DFT results

formula	symmetry	theory	result
MnCo3	No. 225	r2SCAN	bulk modulus K 185 GPa
FeOCl-type ZrNI	-	r2SCAN+rVV10	magnetization M 0.00 μ_B/atom
CsOH	No. 36	r2SCAN+rVV10	average volume per atom 17.8 Å3/atom
Cs2Mn2Au15	No. 166	r2SCAN	average volume per atom 21.1 Å3/atom
Fe3Al	Pm-3n	PBE	average volume per atom 12.1 Å3/atom
Gd2MnFe3	No. 166	r2SCAN	average volume per atom 17.4 Å3/atom
CsHg3SbO6	R-3	r2SCAN+rVV10	E_form -1.00 eV/atom
ZnNH	Pmn21	G0W0 from r2SCAN	theoretical Eg,dir − Eg (G0W0, no excitonic effects) 0.00 eV
BaCuSi2O6	No. 123	r2SCAN+rVV10	ρ_calc 4.18 g/cm3; energy relative to competing phases 24 meV per atom; E_coh per atom 6.02 eV/atom
RbBa2Ta3O10	No. 123	r2SCAN+rVV10	average volume per atom 15.2 Å3/atom
Rb2CdSiTe4	No. 121	r2SCAN+rVV10	magnetization M 0.00 μ_B/atom
CsHg2AlF6	P42/mmc	r2SCAN	ρ_calc 6.61 g/cm3; E_coh per atom 3.75 eV/atom